crystal & space group & case & method & remark & result \\
\hline
V₂Ru₂Ga & Cmcm & (110) surface plane, slab thickness = 5.9 Å & OFR2 & - & electronic density of states near the Fermi level (within about 0.2 eV) 0.849 states/eV per atom \\
HfTi₂Ga₂ & P4/mbm & (100) surface plane, slab thickness = 7.2 Å & HSE06 & - & electronic density of states near the Fermi level (within about 0.2 eV) 0.754 states/eV per atom \\
Sc₃Rh₄Ga & R3̄m & Cd replacing Ga, site fraction 1/4 & HSE06 & - & electronic density of states near the Fermi level (within about 0.4 eV) 0.204 states/eV per atom \\
CoNiGeSi & Pmm2 & (110) surface plane, slab thickness = 4.4 Å & PBEsol & - & surface energy per unit area 1.30 J/m2 \\
Ta2Mo3 & P4/mmm & (110) surface, 9.0 Å film & MACE-MPA-0 (machine-learned potential) & - & surface energy per unit area 2.78 J/m2 \\
TiTa₂NbC₄ & P4mm & Zr replacing Ta (site 1 of 2), site fraction 1/8 & r²SCAN & - & electronic density of states near the Fermi level (within about 0.4 eV) 0.301 states/eV per atom \\
HfTiP & P31m & - & SCAN & - & electronic density of states near the Fermi level (within about 0.4 eV) 0.802 states/eV per atom \\
Nb₂MoNi & P4/mmm & vanadium replacing Nb, site fraction 1/16 & HSE06 & - & electronic density of states near the Fermi level (within about 0.4 eV) 0.567 states/eV per atom \\
CoPd₂PtNi₈B₄ & Cm & - & HSE06 & doubtful: it includes the strain energy of another functional's geometry & mixing energy relative to PdPtNi₄B₂ and CoPdNi₄B₂ in the Amm2 structure -21.36 meV/atom \\
In3GaP3Sb & Amm2 & - & r2SCAN+rVV10+SOC & - & ΔEf -0.31 eV/atom \\
cobalt aluminide & P3m1 & - & HSE03 & - & net magnetic moment μ 0.84 μB/atom \\
lithium indium tungstate & C2/c & Cu replacing Li, site fraction 1/4 & HISS+SOC & - & calculated largest Eg near the Fermi energy 2.407 eV; calculated highest occupied to lowest unoccupied eigenvalue gap 2.407 eV \\